First-principles data

Compound	Symmetry	Case	Theory	Remark	Computed Eg [eV]	measured
ordered MgSe₀.₅S₀.₅	P4/mmm	superlattice, 3/3 stacking	PBE0@PBE	-	3.77	-
BaSrCd4As4	P-3m1	1 + 1 superlattice	PBE0@PBE	-	1.40	-
InGaSSe	-	sheet, two layers, parallel, S over a hollow	PBE+D3(BJ)	-	1.22	-
Cd₄SSeTe₂	Pm	-	LDA	doubtful: the gap is so narrow that the bands may be crossed or inverted	0.07	-
ordered Mo₀.₅W₀.₅O₃	Pmm2	superlattice, 3/3 stacking	AM05	doubtful: the gap is so narrow that the bands may be crossed or inverted	0.10	-
alpha-Ca	-	-	r²SCAN	-	0.00	band gap = 0 eV (fcc, a metal, no gap)
AlAg	P4/mmm	superlattice, 1/1 stacking	WC	-	0.00	-
InS	-	sheet, two layers, turned 180°, S over In	PBE+D3(BJ)	-	1.42	-
AlSb	F-43m	-	HSE06@PBE	-	1.78	band gap = 1.62 eV (zincblende)
GeSb₂Te₄	-	nanosheet	HSE06	-	0.66	-
Mo₂P₂O	R-3m	-	LDA	-	0.00	-
PtSSe	-	nanosheet	r²SCAN	-	1.73	-